Calculated properties

Q: What does HSE06 give for vanadium at the Si position paired with Be at the Si position in 4H-silicon carbide (4H polytype, charge -2, spin 1/2, on the hexagonal site of Si and the quasi-cubic site of Si, about Cs symmetry, nucleus: Si with 4 C at 1.85 to 1.89 Å, 2.96 Å from the atom with the most spin, mean of 2 alike) (remark: the isotropic part lacks core polarization)?
A: The smallest-magnitude principal value of the ²⁹Si hyperfine tensor is -25.0 MHz, the ²⁹Si hyperfine parameter A$_2$ (principal values ordered by magnitude) is -25.5 MHz and the ²⁹Si A-tensor eigenvalue of greatest magnitude is -29.8 MHz.